DFT-r2SCAN gives a Ta-on-C substitution in 4H-SiC [P63mc] (Wyckoff 2a site, 4-fold coordinated by Si, mean neighbour distance 1.89 Å) a shortest Ta–C bond length, q = -1 of 2.27 angstrom and a tantalum displacement from the lattice site in the -1 charge state of 0.98 angstrom.